Simulation summary

Formula; System; Theory; Remark; Result
hcp Ru(0001) with a flat, clean surface; slab cell with in-plane area A = 101 Å^2; r2SCAN + Boltzmann transport; this method missed its lab check; "diffuse scattering fraction 1 - p (0 for specular scattering) 0.035; Δρ·d per surface, thick-film limit 0.25 μΩ cm nm; diffuse scattering fraction 1 - p before relaxation (0 for specular scattering) 0.035; resistivity size-effect coefficient per surface, Δρ × t, thick-film limit, diffuse limit (p = 0) 7.15 μΩ cm nm"
D022 Al3Hf(112) under a thin melt-quenched Al2O3 layer; layer of 52 atoms per nm², mean of 2 samples, 116 Å² surface cell; PBEsol + Boltzmann transport; "the same calculation in r2SCAN missed its lab check on pure metals; a learned potential made the layer"; "diffuse scattering fraction 1 - p (0 for specular scattering) 0.846; surface-scattering contribution to the resistivity–thickness product per surface, thick-film limit, averaged over current directions 22.37 μΩ cm nm; thickness-normalised excess resistivity Δρ·d for one surface of a thick film, current in the [11-1] direction 26.19 μΩ cm nm; thickness-normalised excess resistivity Δρ·d for one surface of a thick film, current in the [1-10] direction 18.53 μΩ cm nm"
H-covered fcc Ir(111), 7.8 H atoms nm⁻², random deposition followed by annealing; ensemble average over 2 supercells, each 102 Å² in surface area; LAK + Boltzmann transport; the same calculation in r2SCAN missed its lab check; "diffuse scattering fraction 1 - p (0 for specular scattering) 0.799; Δρ·d per surface, thick-film limit 4.73 μΩ cm nm"
D513 Cu2Al3(11-20) with 7.8 O atoms per nm², deposited at random and annealed; ensemble average over 2 supercells, each 142 Å² in surface area; r2SCAN + Boltzmann transport; "this method missed its lab check on pure metals; a wider cell would probably scatter more"; "diffuse scattering fraction 1 - p (0 for specular scattering) 0.709; surface-scattering contribution to the resistivity–thickness product per surface, thick-film limit, averaged over current directions 20.15 μΩ cm nm; thickness-normalised excess resistivity Δρ·d for one surface of a thick film, current in the [0001] direction 23.76 μΩ cm nm; thickness-normalised excess resistivity Δρ·d for one surface of a thick film, current in the [1-100] direction 16.54 μΩ cm nm"
Al-terminated L12 Al3Sc(100) under a thin melt-quenched SiO2 layer; surface cell of 134 Å², layer of 38 atoms/nm², ensemble average over 2 samples; LAK + Boltzmann transport; "the same calculation in r2SCAN missed its lab check on pure metals; a learned potential made the layer"; "diffuse scattering fraction 1 - p (0 for specular scattering) 0.675; Δρ·d per surface, thick-film limit 18.15 μΩ cm nm"
Pd/Si-terminated Fe2P-type Pd2Si(0001) with a flat, clean surface; cut with its top layer 1.75 Å above the next (Pd/Si) layer, termination variant 1, primitive surface cell; LAK + Boltzmann transport; the same calculation in r2SCAN missed its lab check on pure metals; "diffuse scattering fraction 1 - p (0 for specular scattering) 0.055; Δρ·d per surface, thick-film limit 2.63 μΩ cm nm; diffuse scattering fraction 1 - p before relaxation (0 for specular scattering) 0.095; resistivity size-effect coefficient per surface, Δρ × t, thick-film limit, diffuse limit (p = 0) 48.09 μΩ cm nm"
atomically smooth, adsorbate-free Ti-terminated TiSi(100) with the FeB structure; terminated with the top layer 0.86 Å above the next ((Si)) layer, (1×1) surface cell; PBEsol + Boltzmann transport; the same calculation in r2SCAN missed its lab check on pure metals; "diffuse scattering fraction 1 - p (0 for specular scattering) 0.258; surface-scattering contribution to the resistivity–thickness product per surface, thick-film limit, averaged over current directions 14.08 μΩ cm nm; thickness-normalised excess resistivity Δρ·d for one surface of a thick film, current in the [010] direction 14.86 μΩ cm nm; thickness-normalised excess resistivity Δρ·d for one surface of a thick film, current in the [001] direction 13.32 μΩ cm nm; diffuse scattering fraction 1 - p before relaxation (0 for specular scattering) 0.206; resistivity size-effect coefficient per surface, Δρ × t, thick-film limit, diffuse limit (p = 0) 54.54 μΩ cm nm"
MnP-type RhSi(010) with one adsorbed Cl atom per cell; 142 Å² surface cell; r2SCAN + Boltzmann transport; this method missed its lab check on pure metals; "diffuse scattering fraction 1 - p (0 for specular scattering) 0.730; surface-scattering contribution to the resistivity–thickness product per surface, thick-film limit, averaged over current directions 145.48 μΩ cm nm; thickness-normalised excess resistivity Δρ·d for one surface of a thick film, current in the [100] direction 241.48 μΩ cm nm; thickness-normalised excess resistivity Δρ·d for one surface of a thick film, current in the [001] direction 49.47 μΩ cm nm; diffuse electron scattering cross section per defect -0.1 Å²; added resistivity × thickness versus the clean surface, scaled to one defect per nm² -0.14 μΩ cm nm"
D513 Ni2Al3(11-20) with one adsorbed Cl atom per cell; slab cell with in-plane area A = 135 Å^2; r2SCAN + Boltzmann transport; this method missed its lab check on pure metals; "diffuse scattering fraction 1 - p (0 for specular scattering) 0.334; surface-scattering contribution to the resistivity–thickness product per surface, thick-film limit, averaged over current directions 10.17 μΩ cm nm; thickness-normalised excess resistivity Δρ·d for one surface of a thick film, current in the [0001] direction 10.65 μΩ cm nm; thickness-normalised excess resistivity Δρ·d for one surface of a thick film, current in the [1-100] direction 9.66 μΩ cm nm; diffuse electron scattering cross section per defect 33.8 Å²; added resistivity × thickness versus the clean surface, scaled to one defect per nm² 10.28 μΩ cm nm"
face-centered cubic Rh(111) with one adsorbed Cl atom in each surface cell; slab cell with in-plane area A = 100 Å^2; LAK + Boltzmann transport; the same calculation in r2SCAN missed its lab check; "diffuse scattering fraction 1 - p (0 for specular scattering) 0.779; Δρ·d per surface, thick-film limit 4.03 μΩ cm nm; diffuse electron scattering cross section per defect 12.5 Å²; added resistivity × thickness versus the clean surface, scaled to one defect per nm² 0.65 μΩ cm nm"
atomically smooth, adsorbate-free Si-terminated IrSi(001) with the MnP structure; terminated with the top layer 0.89 Å above the next ((Ir)) layer, (1×1) surface cell; LAK + Boltzmann transport; the same calculation in r2SCAN missed its lab check on pure metals; "diffuse scattering fraction 1 - p (0 for specular scattering) 0.683; surface-scattering contribution to the resistivity–thickness product per surface, thick-film limit, averaged over current directions 65.55 μΩ cm nm; thickness-normalised excess resistivity Δρ·d for one surface of a thick film, current in the [010] direction 0.17 μΩ cm nm; thickness-normalised excess resistivity Δρ·d for one surface of a thick film, current in the [100] direction 130.92 μΩ cm nm; diffuse scattering fraction 1 - p before relaxation (0 for specular scattering) 0.480; resistivity size-effect coefficient per surface, Δρ × t, thick-film limit, diffuse limit (p = 0) 95.97 μΩ cm nm"
face-centered cubic Rh(110) coated with a thin melt-quenched Rh2O3 film; surface cell of 123 Å², layer of 45 atoms/nm², ensemble average over 2 samples; LAK + Boltzmann transport; "the same calculation in r2SCAN missed its lab check; a learned potential made the layer"; "diffuse scattering fraction 1 - p (0 for specular scattering) 0.917; surface-scattering contribution to the resistivity–thickness product per surface, thick-film limit, averaged over current directions 5.45 μΩ cm nm; thickness-normalised excess resistivity Δρ·d for one surface of a thick film, current in the [1-10] direction 4.24 μΩ cm nm; thickness-normalised excess resistivity Δρ·d for one surface of a thick film, current in the [001] direction 6.67 μΩ cm nm"